r2SCAN predicts that Sc2Pt4GaGe in Amm2 has an absolute value of the nuclear quadrupole coupling constant of germanium of 30.0 MHz and a highest NQR transition frequency for Ge of 4.91 MHz.
r2SCAN gives Ca2NiPd3Ga4 in P-4m2, #115 an absolute value of the nuclear quadrupole coupling constant of nickel of 3.18 MHz and a highest NQR transition frequency for Ni of 1.59 MHz.
r2SCAN gives Ba2BiAmO6 in C2/m an absolute value of the nuclear quadrupole coupling constant of bismuth of 30.1 MHz and a highest NQR transition frequency for Bi of 5.01 MHz.
r2SCAN predicts that Ru3AlGe2 in Cmmm has an absolute value of the nuclear quadrupole coupling constant of germanium of 6.55 MHz and a highest NQR transition frequency for Ge of 1.09 MHz.